{"compound": "Ag₂Al", "space_group": "#11", "system": "(010) surface, slab thickness = 7.5 Å", "method": "DFT (r2SCAN)", "γ_surf [J/m^2]": 1.03}
{"compound": "KCaBr₃", "space_group": "#148", "system": "(101̄1) surface, slab thickness = 12.5 Å", "method": "WC", "remark": "doubtful: it includes the strain energy of another functional's geometry", "γ_surf [J/m^2]": 0.25}
{"compound": "InAlTe₃", "space_group": "#9", "system": "(010) surface, slab thickness = 19.3 Å", "method": "DFT (r2SCAN)", "γ_surf [J/m^2]": 0.33}
{"compound": "Ga₂STe₂", "space_group": "#44", "system": "(100) surface, slab thickness = 8.2 Å", "method": "DFT (LDA)", "remark": "doubtful: it includes the strain energy of another functional's geometry", "γ_surf [J/m^2]": 0.44}
{"compound": "Ca₂ZnNAs", "space_group": "#11", "system": "(010) surface, slab thickness = 5.7 Å", "method": "PET-OMAD-S+D3(BJ) (machine-learned potential)", "γ_surf [J/m^2]": 1.44}
{"compound": "Ta3Ru4Al", "space_group": "P4/mmm", "system": "(110) surface, 8.6 Å film", "method": "DFT-PBEsol", "γ_surf [J/m^2]": 2.55}
{"compound": "Ni₂SnSb", "space_group": "#187", "system": "(112̄0) surface, slab thickness = 7.8 Å", "method": "MACE-MPA-0 (machine-learned potential)", "γ_surf [J/m^2]": 1.03}
{"compound": "CrIr₃", "space_group": "#221", "system": "(111) surface, slab thickness = 6.5 Å", "method": "DFT-PBEsol", "remark": "doubtful", "γ_surf [J/m^2]": 2.84}
{"compound": "rhombohedral Ni₃Se₂", "system": "(0001) surface, slab thickness = 9.5 Å", "method": "MACE-MPA-0 (machine-learned potential)", "γ_surf [J/m^2]": 1.01}
{"compound": "SrMg₂Bi₂", "space_group": "#12", "system": "(110) surface, slab thickness = 9.0 Å", "method": "HISS", "remark": "doubtful: it includes the strain energy of another functional's geometry", "γ_surf [J/m^2]": 0.45}
{"compound": "OsAl", "space_group": "#221", "system": "(110) surface, slab thickness = 12.7 Å", "method": "r²SCAN+rVV10", "remark": "doubtful: it includes the strain energy of another functional's geometry", "γ_surf [J/m^2]": 2.99}
{"compound": "CsHO", "space_group": "#62", "system": "(010) surface, slab thickness = 8.6 Å", "method": "HISS", "remark": "doubtful: it includes the strain energy of another functional's geometry", "γ_surf [J/m^2]": 0.25}
{"compound": "Sc₂Cu₂In", "space_group": "#127", "system": "(100) surface, slab thickness = 7.1 Å", "method": "DFT (r2SCAN)", "γ_surf [J/m^2]": 1.59}
{"compound": "CaPdIn2", "space_group": "Cmcm", "system": "(001) surface, 7.7 Å film", "method": "DFT (r2SCAN)", "γ_surf [J/m^2]": 1.09}
{"compound": "IrIn₂O₆", "space_group": "#58", "system": "(001) surface, slab thickness = 13.1 Å", "method": "HISS+SOC", "remark": "doubtful: it includes the strain energy of another functional's geometry", "γ_surf [J/m^2]": 1.70}
{"compound": "Hf2Te", "space_group": "C2/m", "system": "(100) surface, 22.6 Å film", "method": "hybrid DFT (HSE06)", "remark": "doubtful: it includes the strain energy of another functional's geometry", "γ_surf [J/m^2]": 0.88}
{"compound": "VCo₅", "space_group": "#65", "system": "(010) surface, slab thickness = 10.5 Å", "method": "DFT (r2SCAN)", "remark": "doubtful: it includes the strain energy of another functional's geometry", "γ_surf [J/m^2]": 2.63}
{"compound": "CoCuSn₆", "space_group": "#148", "system": "(101̄0) surface, slab thickness = 8.8 Å", "method": "DFT-PBEsol", "γ_surf [J/m^2]": 0.69}
{"compound": "RbLiTeCl₆", "space_group": "#149", "system": "(112̄0) surface, slab thickness = 6.6 Å", "method": "DFT (r2SCAN)", "γ_surf [J/m^2]": 0.21}
{"compound": "BaCa₂Au₂", "space_group": "#139", "system": "(100) surface, slab thickness = 9.6 Å", "method": "DFT (r2SCAN)", "γ_surf [J/m^2]": 0.51}
{"compound": "SiC", "space_group": "#38", "system": "(010) surface, slab thickness = 15.7 Å", "method": "DFT-PBEsol", "γ_surf [J/m^2]": 2.34, "measured": "SiC (hexagonal, P63mc): mean surface energy 3 J/m²"}
{"compound": "TiTa₄Mo₅", "space_group": "#123", "system": "(110) surface, slab thickness = 4.5 Å", "method": "DFT-PBEsol", "γ_surf [J/m^2]": 2.90}
{"compound": "Ta₂NbC₃", "space_group": "#164", "system": "(101̄0) surface, slab thickness = 8.2 Å", "method": "PET-OMAD-S (machine-learned potential)", "γ_surf [J/m^2]": 3.63}
{"compound": "Ca₃AuSn₃Ge₂", "space_group": "#189", "system": "(101̄0) surface, slab thickness = 19.6 Å", "method": "DFT (r2SCAN)", "γ_surf [J/m^2]": 0.54}
{"compound": "Hg2ZnTe3", "space_group": "Cc", "system": "(010) surface, 13.5 Å film", "method": "DFT (r2SCAN)", "γ_surf [J/m^2]": 0.22}
{"compound": "BaCaO2", "space_group": "Pnma", "system": "(010) surface, 9.2 Å film", "method": "DFT-PBEsol", "γ_surf [J/m^2]": 0.95}
{"compound": "LiCaBi", "space_group": "#62", "system": "(100) surface, slab thickness = 3.8 Å", "method": "MACE-MPA-0 (machine-learned potential)", "γ_surf [J/m^2]": 0.53}
{"compound": "NiCu₃", "space_group": "#123", "system": "(110) surface, slab thickness = 7.1 Å", "method": "PET-OMat-S (machine-learned potential)", "γ_surf [J/m^2]": 1.82}
{"compound": "MgHf₅N₆", "space_group": "#12", "system": "(010) surface, slab thickness = 9.5 Å", "method": "DFT (r2SCAN)", "γ_surf [J/m^2]": 3.31}
{"compound": "Ca₂YAu₃", "space_group": "#65", "system": "(010) surface, slab thickness = 22.8 Å", "method": "r²SCAN+SOC", "γ_surf [J/m^2]": 0.72}
{"compound": "Ta4SiSe8", "space_group": "F-43m", "system": "(001) surface, 15.5 Å film", "method": "PET-MAD-S 1.6 (machine-learned potential)", "γ_surf [J/m^2]": 0.29}
{"compound": "Tl₄InBr₅", "space_group": "#87", "system": "(100) surface, slab thickness = 10.3 Å", "method": "PET-MAD-S 1.6 (machine-learned potential)", "γ_surf [J/m^2]": 0.12}